Simulation summary

| Compound | Space group | Case | experiment | Functional | Result |
|---|---|---|---|---|---|
| CsCl-type RuSi | Pm-3m | uniaxial strain ∥ [001]: -4.5% | unstrained RuSi (β, B2, Pm-3m): density 8.5 g/cm³ | DFT-PBEsol | theoretical density 8.880 g/cc; mean nearest-neighbour distance 2.505 angstrom; shortest center-to-vertex distance in the Si coordination polyhedron 2.505 angstrom; longest Si–neighbour distance in the first coordination sphere 2.505 angstrom; strain averaged over the two transverse directions 1.067 % |
| Cd2SSe | Amm2 | - | - | rev-vdW-DF2 | theoretical density 5.912 g/cc; mean nearest-neighbour distance 2.691 angstrom; lattice parameter along the a axis 3.895 angstrom; lattice parameter b 3.833 angstrom; c lattice constant 12.64 angstrom; Cd-site bond length averaged over the 5 nearest neighbours 2.751 angstrom |